formula  space group  case  method  remark  result
the reaction NHN* → N2* + H* on Rh(211)  -  -  harmonic transition-state theory on r²SCAN+rVV10//rev-vdW-DF2  the same calculation in rev-vdW-DF2 missed its lab check on barriers; the barrier may be far too high, as the path may not begin at the reactant's lowest pose; the slab's lower magnetic state isn't used  log10 of the forward rate constant in s⁻¹ (200 °C) 5.6; log10 of the forward rate constant in s⁻¹ (300 °C) 7.1; log10 of the forward rate constant in s⁻¹ (400 °C) 8.2; log10 of the backward rate constant in s⁻¹ (300 °C, per site at unit coverages) -0.8
a single Mo adatom on Mo(110) with Mg in a quarter of its top layer  -  -  transition-state theory on r²SCAN+rVV10  not checked against measurements; the added element's arrangement is assumed; the prefactor is assumed, and may be tenfold off  rate per path of exchange with a surface atom (25 °C) 4.5e-20 s⁻¹; rate per path of exchange with a surface atom (100 °C) 1.5e-13 s⁻¹; rate per path of exchange with a surface atom (250 °C) 4.1e-06 s⁻¹; rate per path of exchange with a surface atom (400 °C) 0.054 s⁻¹
bare C54-TiSi2(001)  -  surface Ti atom (bonded to H and 8 Si; 0.1 Å above the adsorbate-free surface's top heavy atom) beside intact adsorbed SiH4, coverage 0.64 per nm²  RPBE ΔSCF on r²SCAN+rVV10 geometries  its lab check passed, but had no case like this; the thin slab distorts; the surface is metastable, as it has a lower form  core-level Ti 2p3/2 binding-energy shift (relative to the substrate's own line) 0.54 eV
initially clean Pd(111) after adsorption of 3.8 H atoms per nm²  -  surface area of 0.79 nm² per cell  r²SCAN+rVV10  its electronic state is in doubt; r2SCAN+rVV10's magnetism here may be an artefact; this method missed its lab check on level shifts  work function 5.37 eV; change in work function from the unmodified surface 0.11 eV
hydrolytic cleavage of the Si–N bond in water, aided by H<sub>3</sub>PO<sub>4</sub>, at a SiH-NH vertex of the otherwise H-capped Si<sub>4</sub>(NH)<sub>6</sub> cage used to model silicon nitride  -  with 3 extra explicit water molecules and 1 M etchant, via an associative route  PBE0-D3(BJ)/SMD//B3LYP-D4  this method missed its lab check; the change with temperature is unreliable; rough, as its top isn't a saddle; ωB97M-V's Si-N barriers are far below those from measured etch rates  log10 of the Eyring rate per bond in s⁻¹ (80 °C, 1 mol/L of etchant) 10.2; log10 of the Eyring rate per bond in s⁻¹ (160 °C, 1 mol/L of etchant) 9.7
am-Ga<sub>2</sub>O<sub>3</sub>  -  O atom (bonded to 3 Ga; to 4 Ga without the defect; 2.54 Å from the defect) at an O vacancy (charge 0; the missing O was bonded to 3 Ga; nearest metals Ga at 1.5 Å, Ga at 1.6 Å, Ga at 2.2 Å, Ga at 3.4 Å and Ga at 3.5 Å)  r²SCAN  such values missed their lab check; a learned potential made the glass  quadrupole coupling C_Q of ¹⁷O 4.90 MHz; field-gradient asymmetry η 0.76
the gas-phase reaction MnCp(CO)2(PF3) → MnCp(CO)2 + PF3  -  -  r²SCAN-D4//PBE0-D3(BJ)  this method missed its lab check; a ground state's spin is unsure  bond dissociation enthalpy at 298 K 220.4 kJ/mol
cristobalite-like GeSe<sub>2</sub>  I-42d, tetragonal  Br-on-Se substitution, each chemical potential set to the energy per atom of the pure element  rev-vdW-DF2 with HSE06 band edges  not checked against measurements  formation energy with Fermi level in mid gap 0.38 eV; most stable charge with Fermi level in mid gap 1 e
B and Y co-doped wurtzite AlN (8.33% and 8.33% of cation sites, respectively)  -  no applied stress, one SQS realization with cell contents Al<sub>40</sub>B<sub>4</sub>Y<sub>4</sub>N<sub>48</sub>  r²SCAN+rVV10  -  mean Born effective charge of Al (perpendicular to c) 2.57 e; mean Born effective charge of Al (along c) 2.74 e; mean Born effective charge of B (perpendicular to c) 2.31 e; mean Born effective charge of B (along c) 2.42 e; mean Born effective charge of Y (perpendicular to c) 3.26 e; mean Born effective charge of Y (along c) 3.26 e
reaction Ru(cod)(CO)3(g) + 19 O3(g) → Ru(s) + 11 CO2(g) + 6 H2(g) + 19 O2(g)  -  cod: 1,5-cyclooctadiene  RPBE//rev-vdW-DF2  this method missed its lab check, putting depositions too far uphill  electronic reaction energy -66.21 eV; reaction free energy with each gas at 1 bar (200 °C) -77.34 eV; reaction free energy with each gas at 1 bar (300 °C) -79.50 eV; reaction free energy with each gas at 1 bar (400 °C) -81.63 eV
HfO2  Pca21  vacancy of O, on the O site with 4 Hf neighbours at a mean 2.18 Å, net spin 0 μB at charge +2 and 1 μB at charge +1, in a metastable form at charge +1  HSE  from an extrapolated curve; such barriers missed their lab check, and real ones can be far lower  classical capture barrier from the configuration-coordinate curves (electron capture at charge +2) 0.15 eV
amorphous InGaZnO4  -  O atom (neighbours Zn at 1.92 Å (which has 4 O), In at 2.08 Å (5 O), In at 2.08 Å (5 O); 3.91 Å from the defect) at an O vacancy (charge 0; the missing O was bonded to 2 In and 2 Zn; nearest metals In at 1.4 Å, Zn at 1.8 Å, In at 2.4 Å, Zn at 2.8 Å and In at 3.8 Å), 1 eV broadening, energy scale calibrated to ZnO's measured peak  r²SCAN with half a core hole  such values missed their lab check; a learned potential made the glass  peak energy of the O K-edge absorption (5th of 5 peaks) 547.3 eV
amorphous In-Ga-Zn oxide (In:Ga:Zn = 2:1:2)  -  Zn atom (neighbours O at 1.92, 1.94, 2.01 and 2.04 Å; H at 1.75 Å; nearest metal Ga at 2.91 Å; 1.75 Å from the defect) at interstitial H (charge 0; as H on metal; nearest metals Zn at 1.7 Å, Zn at 1.8 Å, In at 2.9 Å, In at 3.3 Å and In at 3.5 Å)  r²SCAN  a learned potential made the glass; the structure isn't a minimum in HSE06; this form is never the stable one in HSE06  net s spin on the atom (in its PAW sphere) -0.012 electrons; net p spin on the atom (in its PAW sphere) -0.001 electrons; net d spin on the atom (in its PAW sphere) 0.094 electrons
aqueous conversion of [Cu(H2O)6]²⁺ (octahedral, doublet) to [Cu(H2O)4]²⁺ (square planar, doublet)  -  any H2O consumed or released counted as liquid water  ωB97M-V/SMD//B3LYP-D4 with no outer waters  not checked against measurements  standard Gibbs energy change at 25 °C 33.1 kJ/mol
surface reaction CH<sub>3</sub>CH<sub>2</sub>CH<sub>2</sub>CH_ads → CH<sub>3</sub>CH<sub>2</sub>CH<sub>2</sub>C_ads + H_ads on TiN(100), N/Ti termination  -  -  optB88-vdW//rev-vdW-DF2  the same calculation in rev-vdW-DF2 missed its lab check  activation barrier from the adsorbed reactant 1.19 eV
gas-phase reaction ZnCl(NHEt) → ZnCl(NH2) + C2H4  -  -  PBE0-D3(BJ)  not checked against measurements  reaction enthalpy at 298 K 75.4 kJ/mol; reaction entropy at 298 K and 1 bar 147 J/(mol K)